compound & space group & system & method & remark & result & experiment \\
\hline
AlB2N3 & P-4m2 & at 1.5 GPa & DFT (PBEsol) & without LO-TO splitting & ω$_{max}$(Γ) 1156 cm-1 & - \\
LaNaOTe & P4/nmm & - & DFT (PBEsol) & - & static ε$_r$ 17.0 & - \\
ordered Ta$_{0.5}$Nb$_{0.5}$Pd & P4/mmm & - & r2SCAN meta-GGA & - & DOS within ~0.4 eV of E$_F$ 0.701 states/eV per atom; highest Γ-point phonon frequency of the simulation cell 229.2 cm-1; formation energy referenced to the P4/mmm phases of NbPd and TaPd -2.642 meV atom⁻¹ & - \\
PtAg intermetallic & P$\bar{3}$m1 & - & r2SCAN meta-GGA & - & density ρ 15.66 g/cm³; average nearest-neighbour interatomic distance 2.788 Å; unit cell dimension a 2.788 Å; cell parameter along the c axis 9.544 Å; mean Pt-site bond distance (CN = 12) 2.828 Å & - \\
W6AlSi & Pm-3 & - & r2SCAN meta-GGA & - & mean atomic volume 15.1 Å³/atom & - \\
LaCoPtAs$_2$ (lanthanum cobalt platinum arsenide) & I$\bar{4}$m2 & - & DFT (PBEsol) & - & DOS within ~0.4 eV of E$_F$ 0.675 states/eV per atom; electron spin polarization in an energy window around E$_F$ -18.69 %; highest Γ-point phonon frequency of the simulation cell 238.6 cm-1; max. atomic spin moment m$_s$ 1.135 μB & - \\
NiIn$_2$ intermetallic & I4/mcm & - & PET-OMat-S (machine-learned potential) & - & C44 21.45 GPa; ν (Hill average) 0.335; v$_L$ (polycrystal) 3.192 km s⁻¹; transverse sound velocity v$_t$ of the polycrystalline aggregate 1.590 km s⁻¹; Debye temperature from elastic constants 198.9 K & - \\
KNaAu$_2$Te$_2$ (potassium sodium gold telluride) & Amm2 & - & r2SCAN+D3(BJ) & - & mean atomic volume 31.2 Å³/atom & - \\
bcc Ba & - & - & DFT (PBEsol) & - & bulk modulus 9 GPa & bulk modulus = 10.3 GPa (bcc, 298 K, annealed) \\
SrAl2P2 & R-3m & on the lattice of SrIn2P2 & PET-OMat-S (machine-learned potential) & - & minimum optical phonon frequency ω$_{min}$ at the Γ point (imaginary modes negative) 89.78 cm-1 & - \\
Ga$_7$P$_4$Sb$_3$ & R3m & - & mBEEF & doubtful: it includes the strain energy of another functional's geometry & ΔH$_f$ -0.26 eV per atom & - \\
Ag2CdSiSeTe3 & Cm & - & HISS & - & Debye temperature from elastic constants 183.8 K & - \\
Hf$_2$TiRu$_3$Al$_6$ intermetallic & Imm2 & - & r2SCAN meta-GGA & - & ΔH$_f$ -0.59 eV per atom & - \\
wurtzite GaN & P6$_3$mc & under biaxial strain of +1% in the (11$\bar{2}$0) plane & DFT-LDA & - & E$_{strained}$ − E$_{unstrained}$ 2.828 meV atom⁻¹; average in-plane stress (σ$_{xx}$ + σ$_{yy}$)/2 (tensile > 0) 3.997 GPa & - \\
Mg$_3$Zn$_3$HfO$_8$ (magnesium zinc hafnium oxide) & C2/m & - & DD-RSH-CAM & - & theoretical minimum direct band gap 5.551 eV & - \\
CaAg$_2$Ge$_2$ (calcium silver germanide) & I4/mmm & at the lattice parameters of CaNi$_2$Ge$_2$ & DFT (PBEsol) & - & phonon-induced electrical resistivity parallel to the basal plane at 300 K 7.942 micro-ohm cm; phonon-induced electrical resistivity in the c direction at 300 K 5.411 micro-ohm cm; λ 0.215; electron MFP at 300 K 20.15 nm & - \\
ordered Sr$_{0.5}$Ba$_{0.5}$Al & Amm2 & - & HSE06 hybrid DFT & without LO-TO splitting & ω$_{max}$(Γ) 294 cm-1 & - \\
Cd$_2$OS & P3m1 & at p = 1 GPa & r2SCAN+D3(BJ)+SOC & - & mean atomic volume 19.9 Å³/atom & - \\
Sc2InAlN4 & Pm & - & r2SCAN meta-GGA & - & effective mass of electrons 0.27 m₀ & - \\
Mg$_2$RuGa$_3$ intermetallic & R$\bar{3}$m & -3% biaxial (0001) strain at constant perpendicular cell length & SevenNet-l3i5 (machine-learned potential) & - & E$_{strained}$ − E$_{unstrained}$ 20.34 meV atom⁻¹; average in-plane stress (σ$_{xx}$ + σ$_{yy}$)/2 (tensile > 0) -7.010 GPa & - \\
ZrNbMo4 & P-3m1 & - & PET-OMat-S (machine-learned potential) & - & C44 79.46 GPa; ν (Hill average) 0.357; v$_L$ (polycrystal) 5.505 km s⁻¹; transverse sound velocity v$_t$ of the polycrystalline aggregate 2.595 km s⁻¹; Debye temperature from elastic constants 338.2 K & - \\
NaCsTa2S4 & P-3m1 & - & DFT (PBEsol) & - & DOS within ~0.2 eV of E$_F$ 0.113 states/eV per atom; shear modulus (VRH average) 51.74 GPa; Hill Young's modulus E$_H$ 128.2 GPa; C11 165.2 GPa; C12 53.48 GPa; C13 36.52 GPa & - \\
BaBe$_2$P$_2$ (barium beryllium phosphide) & I4/mmm & - & HSE12 & - & theoretical minimum direct band gap 1.173 eV & - \\
ScIn5N6 & P3m1 & - & r2SCAN meta-GGA & - & ΔH$_f$ -0.40 eV per atom & - \\